At the r²SCAN+rVV10 level, ScTe4 (P4/mcc) shows a mean atomic volume of 31.2 A^3/atom.
According to r²SCAN, HfTaTc2 (Fm-3m) has a K0 of 233 GPa.
At the DD-r²SCANH with spin-orbit coupling level, monoclinic RuAsTe (P2_1/c) shows a computed bandgap of 1.32 eV.
At the r²SCAN level, B2 ScZn (Pm-3m) shows a calculated density of 4.96 g cm⁻³, an atomization energy per atom of 3.16 eV/atom and a DOS at EF of 0.747 per eV per atom.
At the r²SCAN level, L21 Rh2MnAl shows an E_f of -0.85 eV/atom.
At the r²SCAN level, tetragonal ditantalum silicide (I4/mcm) shows a calculated density of 13.48 g cm⁻³, an energy above the convex hull of competing phases of -4 meV/atom, an atomization energy per atom of 7.47 eV/atom and a DOS at EF of 0.47 per eV per atom. As measured, it has a density of 13.54 g/cm³ (tetragonal, theoretical density).
According to r²SCAN with spin-orbit coupling, trigonal NaFeAlH6 (P312) has a VB-edge spin splitting Δv from r2SCAN of 77 meV, a CBM spin splitting (r2SCAN) of 29 meV and a valence-band-edge valley splitting calculated with r²SCAN of 77 meV.
At the r²SCANh level, monoclinic Sr2TmBiO6 (P2_1/c) shows a mean atomic volume of 14.4 A^3/atom.